Calculated properties

* a-InGaZnO4 obtained at a quenching rate of 3 K ps⁻¹, Zn atom (bonded to 4 O; 3.64 Å from the defect) at an O vacancy (charge 0; the missing O was bonded to 1 In, 1 Ga and 1 Zn; nearest metals In at 1.7 Å, Zn at 2.0 Å, Ga at 2.1 Å, Zn at 2.8 Å and Ga at 3.1 Å): LAK on r2SCAN geometries (remark: such values missed their lab check; a learned potential made the glass; it may ionize in a larger cell; the sign means little, as η is near 1) C_Q (e²qQ/h) of ⁶⁷Zn -23.8 MHz